First-principles data

An O atom (bonded to 3 In; 3.62 Å from the defect) at interstitial H (charge -1; as H on metal; nearest metals In at 1.9 Å, In at 2.1 Å, Ga at 3.1 Å, Ga at 3.1 Å and Zn at 3.4 Å) in amorphous InGaZnO4 of low density (5.24 g/cm³) was studied in r2SCAN (remark: such values missed their lab check; a learned potential made the glass; usually not the lowest form at this charge), where its quadrupole coupling C_Q of ¹⁷O equals 5.17 MHz and its field-gradient asymmetry η equals 0.58.